Formula; Symmetry; Method; Formation enthalpy [eV/atom]
Ag3Sn5; Pmmm; AM05; 0.06
ScSn2TaO6; Fm-3m; LDA; -2.56
InAg2Sb; P4/mmm; LDA; 0.24
Li2GeTe3; P1; r²SCAN; -0.57